DFT results

low-density a-InGaZnO₄ (ρ = 5.24 g/cm³), In atom (neighbours O at 2.10, 2.11, 2.12, 2.14 and 2.17 Å; nearest metal Ga at 3.13 Å; 4.79 Å from the defect) at an O vacancy (charge +1; the missing O was bonded to 2 Ga and 2 Zn; nearest metals Ga at 1.7 Å, Zn at 2.1 Å, Zn at 2.3 Å, Ga at 2.6 Å and Zn at 3.5 Å) / r2SCAN meta-GGA (remark: a learned potential made the glass; the structure isn't a minimum in HSE06; this form is never the stable one in HSE06) / atomic s spin population ρs in the PAW sphere 0.005 electrons / α minus β p-electron population in the atom's PAW sphere 0.003 electrons / nd↑ − nd↓ in the atom's PAW sphere 0.001 electrons
Si3N4 (space group P63/m), β-Si3N4-type structure, in shear on (01-10) along [2-1-10], other stresses relaxed / r2SCAN meta-GGA / volumetric strain at a shear strain of 19.2% -1.7 % / volumetric strain at a shear strain of 20.1% -2.0 %